First-principles data

compound  symmetry  system  functional  remark  result
pristine Ir(111)  -  ordered monolayer of the carboxylic acid C13H10O2 (R-COOH → RCOO* + ½ H2, R = biphenyl-4-yl), areal density 5.24 nm⁻², 2-molecule supercell  r²SCAN+rVV10 on rev-vdW-DF2 geometries  not checked against measurements; a thicker slab probably binds a little more strongly  energy of reaction per attached molecule starting from the unfunctionalised substrate and the gas (negative if downhill) -1.60 eV
SiO2 (nitrided) on SiC (4H polytype, polar planes)  -  N atom (bonded to 3 Si at 1.77 to 1.82 Å; 2.9 Å from the defect's centre; 0.9 Å into the 4H-SiC from the interface at the C face (000-1) of 4H-SiC) at interstitial H (charge -1; 0.2 Å into the amorphous SiO2 from the interface at the C face (000-1) of 4H-SiC) in a stack  r²SCAN ΔSCF on HSE06 geometries  atoms' shifts narrowly missed their lab check; one small model of the interface; atoms move off their sites  change in the same atom's N 1s binding energy on introducing the defect -0.44 eV
β-Si3N4(0001) with 6.0 NH2/nm² and 6.0 NH/nm²  -  band of the N-H stretch of weakly hydrogen-bonded NH bonded to two Si (one mode per cell) at the reacting site after the step N-H* + SiCl4 → N-SiCl3* + HCl, cell covering 1.5 square nanometres  rev-vdW-DF2  not checked against measurements; the product may have lower forms  IR band intensity per simulation cell (electric field along the surface normal) 12 km/mol
diamond cubic Si  Fd-3m  Bi on Si's site next to Te on Si's site, net spin 0 μB at charge +3 and 1 μB at charge +2  HISS  one charge is never the lowest (negative U); the pair isn't bound at some charges; such barriers missed their lab check, and real ones can be far lower  classical barrier to hole trapping by the defect in charge state +2, from configuration-coordinate curves 0.00 eV; activation barrier for capture of a hole at charge +2, Marcus model 0.02 eV
non-crystalline Si2N2O with functional groups at areal densities of 1.7 nm⁻² (NH2), 3.4 nm⁻² (OH) and 3.4 nm⁻² (NH)  -  etch step (*N)(*O)2SiF + HF(g) + H2O(g) → (*N)(*O)SiF2 + *OH + H2O(g) (HF breaking the Si-O back bond, with H2O as the proton's relay), Si bound before reaction to one F (1.59 Å), two O (1.62 and 1.62 Å) and one N (1.70 Å), of which the 1.62 Å bond breaks, 1.18 nm² in-plane cell  rev-vdW-DF2//r²SCAN+rVV10  r2SCAN+rVV10 missed its lab check on barriers; a higher saddle may lie on the way; a lower path may exist; its edge-sharing tetrahedra may be unusually reactive; one patch of a glass that a learned potential made; one site of one small amorphous model; the surface is metastable, as it has a lower form  ΔE‡ relative to the adsorbed reactants 2.09 eV; saddle-point energy relative to the separated-reactant asymptote 0.61 eV; reverse barrier height measured from the adsorbed product state 1.25 eV
amorphous In-Zn oxide (In:Zn = 1:3)  -  O atom (of a hydroxyl; neighbours Zn at 2.03 Å (which has 4 O), Zn at 2.11 Å (3 O), Zn at 2.16 Å (4 O); H at 0.969 Å; 0.97 Å from the defect) at interstitial H (charge -1; as a hydroxyl; nearest metals Zn at 2.4 Å, Zn at 2.4 Å, Zn at 2.7 Å, Zn at 2.8 Å and Zn at 2.9 Å)  DFT-r2SCAN  not checked against measurements; a learned potential made the glass; it may ionize in a larger cell; metals trap two of the electrons, and in HSE06 such forms are almost never as stable as charge +1; includes a lasting rearrangement of the glass; without the cell's charged background, about 0.2 eV higher per unit of positive charge; with the core hole its sign may differ  initial-state O 1s core-level binding energy shift relative to the O average in the defect-free film 0.81 eV; initial-state chemical shift of the O 1s XPS binding energy from the same atom's defect-free value 0.59 eV
In3AlAs4  #215  substitutional tellurium on the arsenic site (Te_As), ordered compound, μi set to the pure elements  rev-vdW-DF2 with HSE06 band edges  not checked against measurements  formation energy for EF in the middle of the band gap -0.02 eV; energetically most favorable charge state, Fermi level halfway between VBM and CBM 1 e
zincblende GaAs  #216  substitutional lithium on the gallium site (Li_Ga), charge -2, Td symmetry, atom: the defect's Li, with 4 As as neighbours  DFT-r2SCAN  -  on-site force constant along the stiffest axis (all other atoms fixed) 4.91 eV/Å²; middle eigenvalue of the on-site force-constant matrix with all other atoms held fixed 4.90 eV/Å²; minimum principal value of the onsite force-constant tensor Φii (all other atoms clamped) 4.90 eV/Å²
NbB2  #191  interstitial tantalum diffusion  DFT-r2SCAN  -  Bader charge on Ta at the saddle point 0.51 e; transition-state tantalum magnetic moment 0 Bohr magnetons; saddle-point relaxation volume 29.0 Å3; nearest tantalum-boron distance at the transition state 2.04 Å; nearest tantalum-niobium distance at the transition state 2.63 Å
H interstitial defect near the Al2SiO5–GaN(0001) interface  -  defect 3.9 Å deep in GaN from interface 1, gallium face (0001) in contact with Al2SiO5, attached to 1 N when its charge is +1 and 3 Ga when it is -1  DFT-HSE06  one site in one model; its depth differs with its charge; this method missed its lab check  (+1/-1) charge transition level above the VBM of GaN 2.84 eV; CTL (+1/-1) depth below the GaN CBM 0.37 eV; (+1/-1) charge transition level above the a-Al2SiO5 VBM 3.63 eV; energy from the +1/-1 transition level up to the amorphous Al2SiO5 CBM 2.09 eV
Co  #225  pair of substitutional manganese (replacing cobalt) and interstitial nitrogen atoms, 108-site supercell, pair separation 1.91 Å, 4 common host neighbors, N coordinated by 5 Co  RPBE on rescaled r²SCAN geometries  not checked against measurements; the functionals find different magnetic states  E_bind (> 0 attractive, < 0 repulsive) 0.240 eV
wurtzite Al0.75Sc0.25N:O with 6.25% anion-site substitution and 2.08% of cation sites vacant for charge compensation  -  (0001) film under -3% biaxial strain, one quasirandom Al35Sc12N45O3 supercell, lowest of the unconstrained polarization-reversal paths found, 48 f.u. reversed  HSE06 on r²SCAN+rVV10 geometries  not checked against measurements  barrier height for polarization switching 75.4 meV per formula unit